InSb₃Se₂Te₄ [Cm, monoclinic], (010) surface, 6.3 Å thick layer by GGA-PBE → IP 4.80 eV
intermetallic SrGa₂Al₂ [Imm2, orthorhombic], (010) surface, 6.7 Å thick layer by GGA-PBEsol → theoretical bandgap 0.00 eV
Ag2SiTeO6 [R3], Ge substituting for Si, 1 in 4 by PET-OMat-S (machine-learned potential) → substitution energy E_sub 2.73 eV
copper chromium selenide (CuCrSe₂) [R3m, rhombohedral] by SCAN → density of states within about 0.4 eV of the Fermi energy 0.077 states/eV per atom, spin polarisation of the electronic states near the Fermi level 58.58 %, highest spin moment of any atom 3.018 μ_B
Ca₃CdN₂I₂ [Cmm2, orthorhombic] by PET-OMat-S (machine-learned potential) → bulk modulus B 31 GPa
FeTeSe [Pmn2₁, orthorhombic] by GGA-PBEsol → cell volume per atom 18.1 Å³ per atom
zirconium nitride (Zr₂N) [P4₂/mnm, tetragonal], (001) surface, 6.6 Å thick layer by GGA-PBEsol → theoretical bandgap 0.00 eV
CsGaTeS [Cc, monoclinic] by GGA-PBE → average distance d_avg from S to the 2 nearest atoms 2.328 Å, average distance d_avg from Te to the 2 nearest atoms 2.666 Å
MgGeBr₆, substitutional tin impurity at the germanium site in a sheet, 1 out of 4 by HSE06@PBE → IP 8.04 eV
Ca₄AsSbO [I4mm, tetragonal], (100) surface, 6.8 Å thick layer by GGA-PBEsol → γ_surf 0.95 J m-2
4Ha-NbSe₂ by optB88-vdW (remark: doubtful: it includes the strain energy of another functional's geometry) → E_f -0.86 eV atom⁻¹
ordered InP₀.₅Sb₀.₅ [P3m1, trigonal], neutral vacancy on the indium sublattice (next to 3 P and 1 Sb), 36-atom simulation cell by GGA-PBE → theoretical energy separation between the highest filled and lowest empty states 0.000 eV
ruthenium boride (Ru₂B₃) [P6₃/mmc, hexagonal], (101̄0) surface, 10.0 Å thick layer by GGA-PBEsol → WF 5.10 eV
zinc-blende Si₀.₅Ge₀.₅ [F4̄3m, cubic] by r²SCAN → ΔH_mix from the Fd3̄m end members Ge and Si 22.60 meV atom⁻¹
In [I4/mmm, tetragonal], (110) surface, 14.6 Å thick layer by GGA-PBE → γ_surf 0.33 J m-2 [measured: In (I4/mmm): mean surface energy 0.63 J/m² (generally measured just below melting point)]
ordered Ga₀.₅Al₀.₅N [C222, orthorhombic], neutral native nitrogen interstitial, -1.5% biaxial strain in the (110) plane (cubic {100}), 32-atom supercell by GGA-PBE → cell spin magnetic moment 1 μ_B, highest spin moment of any atom 0.158 μ_B